Computed values

Calculations on Cd1 Cl2 H6 N2 (space group Cmm2) with r²SCAN+rVV10 yield a shear modulus μ of 11 GPa and a Young's modulus (Y) of 29 GPa.
With r²SCAN+rVV10, we obtain for Ge2 N10 Sc2 Ti5 (space group P-3m1) a shear modulus μ of 118 GPa and a Young's modulus (Y) of 286 GPa.
With r²SCAN, we obtain for Ag6 Ge2 Ni1 O6 (space group P-31m) a shear modulus μ of 50 GPa and a Young's modulus (Y) of 134 GPa.
Calculations on Cu1 Sc1 Te2 (space group P3m1) with r²SCAN+rVV10 yield a shear modulus μ of 26 GPa and a Young's modulus (Y) of 69 GPa.